DFT results

## TiSn2 [I4/mcm]
optPBE-vdW results
DOS within ~0.4 eV of EF: 0.767 states/eV per atom